transition-state theory with Eckart tunneling on ωB97M-V//ωB97X-D3(BJ) gives the gas-phase protolysis Ti(N(CH3)2)3Cp + CH3OH → Ti(N(CH3)2)3(CH3O) + CpH (remark: this method missed its lab check on rates; part of the path wasn't followed, so the barrier may be higher) a log10 of the rate constant in cm³ molecule⁻¹ s⁻¹ (100 °C, high-pressure limit) of -24.1, a log10 of the rate constant in cm³ molecule⁻¹ s⁻¹ (200 °C, high-pressure limit) of -22.3, a log10 of the rate constant in cm³ molecule⁻¹ s⁻¹ (300 °C, high-pressure limit) of -21.0 and a log10 of the rate constant in cm³ molecule⁻¹ s⁻¹ (400 °C, high-pressure limit) of -20.0.
transition-state theory with Eckart tunneling on r2SCAN-D4//ωB97X-D3(BJ) gives the gas-phase oxidative addition TaHCp2 + HF → TaH2Cp2F (remark: the same calculation in ωB97M-V missed its lab check on rates; needs a change of spin, so may be far slower; overstated, as the saddle lies below the reactants; may be far slower at low pressure; a path in another spin may be far faster; strong spin-orbit coupling is left out) a log10 of the rate constant in cm³ molecule⁻¹ s⁻¹ (100 °C, singlet path, high-pressure limit) of -9.9, a log10 of the rate constant in cm³ molecule⁻¹ s⁻¹ (200 °C, singlet path, high-pressure limit) of -10.6, a log10 of the rate constant in cm³ molecule⁻¹ s⁻¹ (300 °C, singlet path, high-pressure limit) of -11.1 and a log10 of the rate constant in cm³ molecule⁻¹ s⁻¹ (400 °C, singlet path, high-pressure limit) of -11.4.
transition-state theory with Eckart tunneling on r2SCAN-D4//ωB97X-D3(BJ) gives gas-phase CH3OH activation by IrCl(CO)2 through oxidative addition to yield IrH(CH3O)Cl(CO)2 (remark: the same calculation in ωB97M-V missed its lab check on rates; may be far slower at low pressure; the pair may be trapped as a complex) a log10 of the rate constant in cm³ molecule⁻¹ s⁻¹ (100 °C, high-pressure limit) of -16.9, a log10 of the rate constant in cm³ molecule⁻¹ s⁻¹ (200 °C, high-pressure limit) of -16.4, a log10 of the rate constant in cm³ molecule⁻¹ s⁻¹ (300 °C, high-pressure limit) of -16.1 and a log10 of the rate constant in cm³ molecule⁻¹ s⁻¹ (400 °C, high-pressure limit) of -15.8.
transition-state theory with Eckart tunneling on PBE0-D3(BJ)//ωB97X-D3(BJ) predicts that the gas-phase reaction HfI4 + Si(OH)(CH3)(OSiH3)2 → Hf(OSi(CH3)(OSiH3)2)I3 + HI (second reactant: a molecular model of a silanol beside a methyl; surface modeled: a low-k organosilicate) (remark: not checked against measurements; another of the model's groups binds in the highest saddle, which may lie too low; overstated, as the saddle lies below the reactants) has a log10 of the rate constant in cm³ molecule⁻¹ s⁻¹ (100 °C, high-pressure limit) of -14.5, a log10 of the rate constant in cm³ molecule⁻¹ s⁻¹ (200 °C, high-pressure limit) of -15.1, a log10 of the rate constant in cm³ molecule⁻¹ s⁻¹ (300 °C, high-pressure limit) of -15.4 and a log10 of the rate constant in cm³ molecule⁻¹ s⁻¹ (400 °C, high-pressure limit) of -15.5.
transition-state theory with Eckart tunneling on r2SCAN-D4//ωB97X-D3(BJ) predicts that the gas-phase protolysis Sc(MeCp)3 + HI → Sc(MeCp)2I + MeCpH (MeCpH: 1-methylcyclopentadiene) (remark: the same calculation in ωB97M-V missed its lab check on rates) has a log10 of the rate constant in cm³ molecule⁻¹ s⁻¹ (100 °C, high-pressure limit) of -13.2, a log10 of the rate constant in cm³ molecule⁻¹ s⁻¹ (200 °C, high-pressure limit) of -13.4, a log10 of the rate constant in cm³ molecule⁻¹ s⁻¹ (300 °C, high-pressure limit) of -13.4 and a log10 of the rate constant in cm³ molecule⁻¹ s⁻¹ (400 °C, high-pressure limit) of -13.5.
transition-state theory with Eckart tunneling on PBE0-D3(BJ)//ωB97X-D3(BJ) predicts that the reaction of BCl2F with HF to form BClF2 and HCl in the gas phase (remark: the same calculation in ωB97M-V missed its lab check on rates) has a log10 of the rate constant in cm³ molecule⁻¹ s⁻¹ (100 °C, high-pressure limit) of -19.6, a log10 of the rate constant in cm³ molecule⁻¹ s⁻¹ (200 °C, high-pressure limit) of -18.2, a log10 of the rate constant in cm³ molecule⁻¹ s⁻¹ (300 °C, high-pressure limit) of -17.3 and a log10 of the rate constant in cm³ molecule⁻¹ s⁻¹ (400 °C, high-pressure limit) of -16.5.
transition-state theory with Eckart tunneling on r2SCAN-D4//ωB97X-D3(BJ) predicts that gas-phase H2O activation by CuI through oxidative addition to yield CuH(OH)I (remark: the same calculation in ωB97M-V missed its lab check on rates; part of the path wasn't followed, so the barrier may be higher; needs a change of spin, so may be far slower; may be far slower at low pressure; a path in another spin may be far faster) has a log10 of the rate constant in cm³ molecule⁻¹ s⁻¹ (100 °C, triplet path, high-pressure limit) of -41.3, a log10 of the rate constant in cm³ molecule⁻¹ s⁻¹ (200 °C, triplet path, high-pressure limit) of -35.0, a log10 of the rate constant in cm³ molecule⁻¹ s⁻¹ (300 °C, triplet path, high-pressure limit) of -30.9 and a log10 of the rate constant in cm³ molecule⁻¹ s⁻¹ (400 °C, triplet path, high-pressure limit) of -27.9.
transition-state theory with Eckart tunneling on PW6B95-D3(BJ)//ωB97X-D3(BJ) predicts that the gas-phase conversion of TaI5 to Ta(SiCl3)I4 via silylation by SiHCl3 with release of HI (remark: not checked against measurements) has a log10 of the rate constant in cm³ molecule⁻¹ s⁻¹ (100 °C, high-pressure limit) of -29.6, a log10 of the rate constant in cm³ molecule⁻¹ s⁻¹ (200 °C, high-pressure limit) of -26.8, a log10 of the rate constant in cm³ molecule⁻¹ s⁻¹ (300 °C, high-pressure limit) of -24.9 and a log10 of the rate constant in cm³ molecule⁻¹ s⁻¹ (400 °C, high-pressure limit) of -23.5.